DFT results

Crystal; Space group; System; Method; Remark; Surface energy [J/m²]
yttrium cobalt bromide Y6CoBr10; P-1, #2; (010) face, 8.0 Å film; r2SCAN+rVV10; doubtful: it includes the strain energy of another functional's geometry; 0.18
intermetallic CoSn4; Ccce, #68; (010) face, 17.2 Å film; DFT (PBEsol); -; 0.59